DFT-r2SCAN run on CuAu-type NbIr, point defect Be_{Ir}, 1 in 16 finished: density of states within about 0.4 eV of the Fermi energy = 0.745 states/eV per atom